a-N-Si (42.9 at.% Si, balance N), Se replacing Si, averaged over sites, EF = E_VBM, μ_Se from trigonal Se, μ_Si from elemental Si; r2SCAN meta-GGA (remark: the same calculation in HSE06 failed its lab check in oxides; a learned potential made the glass); formation energy of the +2 charge state: 5.82 eV
a-O0.6Al0.4, Cr replacing Al, site-averaged, EF at the VBM, referenced to bcc Cr and fcc Al; r2SCAN meta-GGA (remark: the same calculation in HSE06 failed its lab check; a learned potential made the glass); formation energy of the +3 charge state: 3.09 eV; formation energy of the +2 charge state: 2.17 eV; formation energy of the +1 charge state: 1.93 eV; formation energy of the 0 charge state: 2.84 eV; formation energy of the -1 charge state: 6.38 eV
a-O0.6Zn0.2Sn0.2, O-site vacancy, mean of the individual site values, EF at the valence band top, Δμ = 0 relative to the O2 molecule; r2SCAN meta-GGA (remark: the same calculation in HSE06 failed its lab check; a learned potential made the glass; only 1 of 6 sites gave a value); formation energy of the -1 charge state: 5.99 eV
a-O0.6364La0.1818Si0.1818, Ni replacing Si, site-mean value, Fermi energy at the valence band edge, chemical potentials set by face-centered cubic nickel and by elemental silicon; r2SCAN meta-GGA (remark: the same calculation in HSE06 failed its lab check; a learned potential made the glass); formation energy of the -1 charge state: 8.66 eV; formation energy of the -2 charge state: 10.57 eV; formation energy of the -3 charge state: 14.13 eV
a-Al0.5N0.5, Cu replacing Al, EF = E_VBM, μ_Cu = E(fcc Cu), μ_Al = E(fcc Al), energies per atom, average over sites; r2SCAN meta-GGA (remark: the same calculation in HSE06 failed its lab check in oxides; a learned potential made the glass); formation energy of the -1 charge state: 5.94 eV; formation energy of the -2 charge state: 7.76 eV
a-O0.6La0.2Al0.2, Ag in an interstitial position, Δμ_Ag = 0 (fcc Ag), εF = ε_VBM, site-averaged; r2SCAN meta-GGA (remark: the same calculation in HSE06 failed its lab check; a learned potential made the glass); formation energy of the +3 charge state: -0.75 eV
a-O0.6667Hf0.3333, Ca replacing Hf, averaged over sites, Fermi level at the valence band maximum, referenced to fcc Ca and hcp Hf; r2SCAN meta-GGA (remark: the same calculation in HSE06 failed its lab check; a learned potential made the glass); formation energy of the 0 charge state: 5.40 eV; formation energy of the -1 charge state: 6.65 eV; formation energy of the -2 charge state: 7.07 eV
a-O0.6667Hf0.1667Si0.1667, Ag in an interstitial position, Δμ_Ag = 0 (fcc Ag), εF = ε_VBM, site-averaged; r2SCAN meta-GGA (remark: the same calculation in HSE06 failed its lab check; a learned potential made the glass); formation energy of the +2 charge state: -1.41 eV; formation energy of the +1 charge state: -1.50 eV; formation energy of the 0 charge state: 2.35 eV; formation energy of the -1 charge state: 5.72 eV
a-Si0.4N0.4O0.2, Ba replacing Si, site average, Fermi energy at the valence-band edge, relative to body-centred cubic barium and elemental silicon; r2SCAN meta-GGA (remark: the same calculation in HSE06 failed its lab check in oxides; a learned potential made the glass); formation energy of the 0 charge state: 3.91 eV; formation energy of the -2 charge state: 5.85 eV
a-O0.75W0.25, H in an interstitial position, mean of the individual site values, EF at the valence band top, Δμ = 0 relative to the H2 molecule; r2SCAN meta-GGA (remark: the same calculation in HSE06 failed its lab check; a learned potential made the glass); formation energy of the +1 charge state: -3.01 eV; formation energy of the 0 charge state: -0.40 eV; formation energy of the -1 charge state: 2.29 eV